Crystal  Space group  Theory  Mean Bader charge (Dy) [e]  Mean Bader charge (Ni) [e]  Mean Bader charge (Sn) [e]
SnNiDy  Pnma, #62  r²SCAN  1.53  -0.84  -0.69